Calculated properties

a (101) superlattice of rutile TiO2 and HfO2, 1 and 3 cation planes in turn, stress-free, space group Pc
functional: DFT (PBEsol)
remark: not checked against measurements
lowest zone-center optical phonon (48-atom cell, no LO-TO splitting): 73 cm-1
highest zone-center optical phonon (48-atom cell, no LO-TO splitting): 803 cm-1

perovskite SrZrO3:Ta,N (1 Ta_Zr + 1 N_O per 8 f.u.), lowest arrangement found, stress-free, space group P1
functional: DFT (PBEsol)
remark: not checked against measurements
lowest zone-center optical phonon (40-atom cell, no LO-TO splitting): 67 cm-1
highest zone-center optical phonon (40-atom cell, no LO-TO splitting): 876 cm-1

rutile cell of 12 TiO2 formula units in which 2 Zn and 4 Ta occupy Ti sites, lowest arrangement found, stress-free, space group Cmmm
functional: DFT (PBEsol)
remark: not checked against measurements
lowest zone-center optical phonon (36-atom cell, no LO-TO splitting): 31 cm-1
highest zone-center optical phonon (36-atom cell, no LO-TO splitting): 855 cm-1

perovskite CaTiO3:Nd,Al (3 Nd_Ca + 3 Al_Ti per 8 f.u.), one quasi-random cell, stress-free, space group P1
functional: DFT (PBEsol)
remark: not checked against measurements
lowest zone-center optical phonon (40-atom cell, no LO-TO splitting): 81 cm-1
highest zone-center optical phonon (40-atom cell, no LO-TO splitting): 795 cm-1

perovskite SrHfO3 with 1 In for Hf and 1 F for O in 8 formula units, lowest arrangement found, stress-free, space group P1
functional: DFT (PBEsol)
remark: not checked against measurements
lowest zone-center optical phonon (40-atom cell, no LO-TO splitting): 69 cm-1
highest zone-center optical phonon (40-atom cell, no LO-TO splitting): 800 cm-1

layered perovskite Sr4Ti3O10 (Ruddlesden-Popper) with 2 K in place of Sr and 2 Ta in place of Ti for every 2 formula units, lowest arrangement found, stress-free, space group C2
functional: DFT (PBEsol)
remark: not checked against measurements; the Ruddlesden-Popper cell can't hold tilts that may lower it
lowest zone-center optical phonon (34-atom cell, no LO-TO splitting): 38 cm-1
highest zone-center optical phonon (34-atom cell, no LO-TO splitting): 858 cm-1

rocksalt BaO with 1 Ba replaced by Mg in a supercell of 16 formula units, stress-free, space group R3m
functional: DFT (PBEsol)
remark: not checked against measurements
lowest zone-center optical phonon (32-atom cell, no LO-TO splitting): 48 cm-1
highest zone-center optical phonon (32-atom cell, no LO-TO splitting): 482 cm-1

yttrium-doped TiO2 anatase (2 Y in place of titanium and 1 vacant oxygen site in 24 formula units), lowest arrangement found, stress-free, space group Pm
functional: DFT (PBEsol)
remark: not checked against measurements
lowest zone-center optical phonon (71-atom cell, no LO-TO splitting): 50 cm-1
highest zone-center optical phonon (71-atom cell, no LO-TO splitting): 919 cm-1